Computed values

## thermal ALD of NiSi on Ni/Si-terminated NiSi(010) (axes b < a < c) from NiCp2, then SiHCl3, then H2, doses: 10 Pa for 2 s then 100 Pa for 10 s then 100 Pa for 10 s, with 5 s purges
a mean-field microkinetic model on RPBE//rev-vdW-DF2 (worse than guessing on published processes) results
remark: this model missed its lab check; may include a sideways shift of the top layer, which this method favours; growth from the precursor alone may be false; the model has no sink for the precursor's carbon, so any that stays limits growth; some by-products' volatility is assumed; saturation is unsure, as dense layers rebuild the surface; no growth of NiSi; that may be false, as this functional puts deposition too far uphill
net Ni gain per ALD cycle at a substrate temperature of 400 °C: 0.024 atoms/nm²
net Si gain per ALD cycle at a substrate temperature of 400 °C: 0.012 atoms/nm²

## thermal ALD of Ni on Ni(111) from Ni(CH2CHCH2)Cp, then (CH3)3CNH2, doses: 10 Pa for 2 s then 100 Pa for 10 s, with 5 s purges
a mean-field microkinetic model on rev-vdW-DF2 (worse than guessing on published processes) results
remark: this model missed its lab check; the model has no sink for the precursor's carbon, so any that stays limits growth; no growth of Ni, with solid C favoured; that may be false, as this functional puts deposition too far uphill
net Ni gain per ALD cycle at a substrate temperature of 100 °C: 0.00 atoms/nm²
net Ni gain per ALD cycle at a substrate temperature of 200 °C: 0.00 atoms/nm²
net Ni gain per ALD cycle at a substrate temperature of 300 °C: 0.00 atoms/nm²
net Ni gain per ALD cycle at a substrate temperature of 400 °C: 0.00 atoms/nm²